Task: estimate the r²SCAN+rVV10 result for cubic Ti₉Rh₇Bi₈ [F4̄3m] (remark: the magnetic order is undecided).
Answer: largest atomic moment 1.47 μB and magnetisation 0.12 T

Q: What does r²SCAN+U+rVV10 give for orthorhombic NiFeHfO₅ [Pca2₁]?
A: The largest atomic moment is 3.85 μB, the magnetisation is 0.17 T and the lead of parallel spins over the best other order is -96 meV per magnetic atom.

Task: estimate the r²SCAN result for tetragonal CrAgAl₂ [P4/mmm].
Answer: largest atomic moment 3.17 μB, magnetisation 0.00 T, size of the spin polarisation at Fermi level 0.00 % and lead of parallel spins over the best other order -36 meV per magnetic atom

Q: What does r²SCAN+U give for CoSc2ZrO6 [I4/mmm]?
A: The largest atomic moment is 2.56 μB, the magnetisation is 0.00 T and the lead of parallel spins over the best other order is -72 meV per magnetic atom.

Q: What does r²SCAN give for triclinic BiCrBPTe₆ [P1] (remark: the magnetic order is undecided)?
A: The largest atomic moment is 3.11 μB, the magnetisation is 0.11 T and the lead of parallel spins over the best other order is 0.0 meV per magnetic atom.

Task: estimate the r²SCAN result for tetragonal Zr₃CoZn [P4/mmm].
Answer: largest atomic moment 1.57 μB and size of the spin polarisation at Fermi level 12 %

Task: estimate the r²SCAN result for tetragonal Mn₅B₃ [I4/mcm].
Answer: largest atomic moment 2.22 μB, magnetisation 1.38 T, size of the spin polarisation at Fermi level 35 % and lead of parallel spins over the best other order 59 meV per magnetic atom

Task: estimate the r²SCAN+U result for rhombohedral CuScO₃ [R3c].
Answer: largest atomic moment 0.89 μB, magnetisation 0.00 T and lead of parallel spins over the best other order -146 meV per magnetic atom

Q: What does r²SCAN+U give for AlMo2(BO3)3 [P-3c1]?
A: The largest atomic moment is 1.81 μB, the magnetisation is 0.00 T and the lead of parallel spins over the best other order is -8 meV per magnetic atom.

Task: estimate the r²SCAN result for Cr2InSi [P-1].
Answer: largest atomic moment 3.14 μB, magnetisation 0.00 T, size of the spin polarisation at Fermi level 0.00 % and lead of parallel spins over the best other order -242 meV per magnetic atom

Task: estimate the r²SCAN result for trigonal V₃Fe₃Sn₄ [P3̄m1] (remark: the magnetic order is undecided).
Answer: largest atomic moment 2.76 μB, magnetisation 0.67 T, size of the spin polarisation at Fermi level 16 % and lead of parallel spins over the best other order 4 meV per magnetic atom

Q: What does r²SCAN give for orthorhombic Ge₅RuO₁₂ [Cmmm]?
A: The largest atomic moment is 1.12 μB, the magnetisation is 0.00 T and the lead of parallel spins over the best other order is -9 meV per magnetic atom.